First-principles data

When gaseous HfCpCl2⁻ (singlet, anion of: dichloro(cyclopentadienyl)hafnium) is calculated with ωB97X-D3(BJ) (remark: a ground state's spin is unsure), the smallest hafnium–carbon internuclear separation (central atom to ligand) is 2.319 Å, the largest Hf–C separation between centre and ligand is 2.546 Å, the smallest hafnium–chlorine internuclear separation (central atom to ligand) is 2.420 Å, the largest Hf–Cl separation between centre and ligand is 2.430 Å, the θ(Cl–Hf–Cl) is 116 degrees and the min ∠(Cl–Hf–Cp) is 116 degrees. When gaseous HfCp2 (name: bis(cyclopentadienyl)hafnium) is calculated with ωB97X-D3(BJ) (remark: a ground state's spin is unsure), the smallest hafnium–carbon internuclear separation (central atom to ligand) is 2.426 Å, the largest Hf–C separation between centre and ligand is 2.528 Å and the ∠Cp–Hf–Cp is 155 degrees. When gaseous HfCp2Br (name: bromobis(cyclopentadienyl)hafnium) is calculated with ωB97X-D3(BJ), the smallest hafnium–carbon internuclear separation (central atom to ligand) is 2.448 Å, the largest Hf–C separation between centre and ligand is 2.498 Å, the d(Hf–Br) is 2.555 Å, the angle between the Hf–Br bond and the Hf–Cp centroid vector is 112 degrees and the ∠Cp–Hf–Cp is 136 degrees.